Computed values

Ag5F3Br2 [C2/m] by r²SCAN → lattice parameter a 12.57 Å, length of lattice vector b 4.000 Å, length of lattice vector c 8.800 Å
RhCo2 [P4/nmm], (001) surface, 10.4 Å film by LDA → vacuum work function 5.27 eV
Cu<sub>4</sub>HfY [P4/mmm, no. 123] by GGA-PBEsol → elastic constant C<sub>33</sub> 179.8 GPa, elastic constant C<sub>44</sub> 49.87 GPa, Voigt-Reuss-Hill Poisson ratio ν<sub>VRH</sub> 0.345
Ga<sub>2</sub>Ca<sub>5</sub>N<sub>4</sub> [Cmce, no. 64] by HSE (remark: doubtful: it includes the strain energy of another functional's geometry) → formation enthalpy -0.74 eV/atom
(11-20) SnAuBa surface [P6<sub>3</sub>/mmc, no. 194], t<sub>film</sub> = 7.0 Å by MACE-MPA-0 (machine-learned potential) → surface energy σ 0.56 J/m^2
(10-10) SnRhLu surface [P-62m, no. 189], t<sub>film</sub> = 6.5 Å by r²SCAN → vacuum work function 3.74 eV
Zn<sub>5</sub>AuNi<sub>6</sub> [P2/m, no. 10] by LDA → electronic DOS in a window of about ±0.4 eV centered on the Fermi energy 0.446 states/eV per atom
Sc<sub>4</sub>YGd<sub>3</sub>O<sub>12</sub> [Pm, no. 6] by SCAN+rVV10 (remark: doubtful: it includes the strain energy of another functional's geometry) → energy of mixing ΔE<sub>mix</sub> (reference states: GdScO<sub>3</sub> and YScO<sub>3</sub>, both in space group Pnma) 0.351 meV per atom
(10-10) Sn<sub>2</sub>Ca<sub>6</sub>O surface [P-3m1, no. 164], t<sub>film</sub> = 11.9 Å by r²SCAN → surface energy σ 0.84 J/m^2
Ni<sub>4</sub>Pt<sub>7</sub> [P-1, no. 2] by SevenNet-0 (machine-learned potential) → Voigt–Reuss–Hill shear modulus 52.09 GPa, VRH Young's modulus 145.6 GPa, Voigt-Reuss-Hill Poisson ratio ν<sub>VRH</sub> 0.398, longitudinal sound velocity v<sub>l</sub> (polycrystalline) 4.228 km/s, polycrystalline transverse sound velocity 1.740 km/s, Debye temperature from elastic constants 243.0 K
ZrPt6Sn [P4/mmm], W substituting for Zr, 1 in 4 by MACE-MPA-0 (machine-learned potential) → substitution energy E<sub>sub</sub> 3.83 eV
(11-20) AuPt<sub>2</sub>Fe surface [R-3m, no. 166], t<sub>film</sub> = 4.1 Å by r²SCAN → nearest-neighbor distance averaged over all atoms 2.593 Å, film thickness measured between the outermost atomic centers 2.885 Å, minimum nearest-neighbour distance 2.339 Å